Simulation summary

DFT (r2SCAN) predicts that HfV3N4 (space group Pmm2) has a volume of 9 Å³/atom.
DFT (r2SCAN) gives Al3NAs2 (space group I-4m2) (at 4 GPa) a calculated band gap of 0.8 eV.
DFT-PBEsol predicts that ZrMo3Ge2 (space group I4mm) (at the lattice parameters of ZrTi3Ge2) has a calculated band gap of 0.0 eV.
PET-OMat-S (machine-learned potential) predicts that Cd2ScZn (space group F-43m) has a lowest optical phonon at the zone centre (negative if imaginary) of 108.8 cm⁻¹.
DFT-PBEsol predicts that ScNbV2P2 (space group I4mm) has a bulk modulus of 184 GPa.
DFT-PBEsol gives Sr2K2NiO2Se2 (space group I4/mmm) a net moment of 0.1 μB/atom.
DFT (r2SCAN) gives Cu3N (space group Pm-3m) (+0.75% biaxial strain in the (001) plane) a lowest optical phonon at the zone centre (negative if imaginary) of 91.48 cm⁻¹.
DFT-PBEsol gives BaRh3Sn2 (space group P6/mmm) a resistivity times mean free path, ρλ (along c) of 9.664 10⁻¹⁶ Ω m², a Poisson's ratio (Hill average) of 0.270, a longitudinal speed of sound in a polycrystal of 4.705 km/s, a transverse speed of sound in a polycrystal of 2.640 km/s and an elastic Debye temperature of 319.5 K.
DFT-PBEsol predicts that Ca3Ag2Ga (space group Cmmm) has an energy of formation of -0.3 eV/atom.
optB86b-vdW gives CaOsPtSi2 (space group I-4m2) a density of states within about 0.2 eV of the Fermi level of 0.310 states/eV per atom.
vdW-DF2 predicts that TlMgScCl6 (space group P312) has an elastic constant C33 of 17.27 GPa, an elastic constant C44 of 9.64 GPa, a Poisson's ratio (Hill average) of 0.318, a longitudinal speed of sound in a polycrystal of 3.250 km/s, a transverse speed of sound in a polycrystal of 1.680 km/s and an elastic Debye temperature of 181.0 K.
DFT-PBEsol predicts that MgLu3O (space group Pmmm) (at the lattice parameters of MgSc3O) has an electron-phonon coupling constant λ of 0.412 and an electrons' mean free path at 300 K of 5.165 nm.
DFT-PBEsol gives HgZn3S3Te (space group R3m) (+1.6% axial strain in the [1-100] direction) a volume of 23 Å³/atom.
MS2 predicts that PbCd3TeSSe2 (space group Cm) has a mean electron mass of 0.32 m_e.
DFT (LDA) predicts that Ir4GeSi (space group P4/mmm) has a volume of 15 Å³/atom.
DFT (r2SCAN) gives Sn3Si7 (space group I-4m2) (at the lattice parameters of Ge3Si7) a density of states within about 0.2 eV of the Fermi level of 0.136 states/eV per atom.
DFT (r2SCAN) gives Cu2ZnGeTe3S (space group Cm) a shortest distance from S to its first shell of neighbours of 2.270 Å and a longest distance from S to its first shell of neighbours of 2.386 Å.
DFT (LDA) gives Zr2NbTiSi4 (space group Pm) a density of states within about 0.2 eV of the Fermi level of 0.450 states/eV per atom.
DFT-PBEsol gives SrO2 (space group C2/c) a shear modulus (Hill average) of 34.10 GPa, a Young's modulus (Hill average) of 88.79 GPa, a Poisson's ratio (Hill average) of 0.302, a longitudinal speed of sound in a polycrystal of 5.176 km/s, a transverse speed of sound in a polycrystal of 2.758 km/s and an elastic Debye temperature of 373.9 K.
DFT (r2SCAN) gives GeSi4C4Sn (space group I-4) (+1.5% axial strain in the [001] direction) a mean transverse strain of -0.389 %.
DFT-PBEsol predicts that B5P4Sb (space group Imm2) (remark: doubtful) has a hole mass (harmonic mean over directions) of 0.349 m_e.
DFT-PBEsol gives KLiZnTe2 (space group P3m1) a lowest optical phonon at the zone centre (negative if imaginary) of 49.63 cm⁻¹.
DFT-PBEsol gives Cd2Mg2SeTe3 (space group P3m1) a volume of 32 Å³/atom.
DFT (r2SCAN) predicts that Rh3Pt (space group Pm-3m) has a volume of 14 Å³/atom.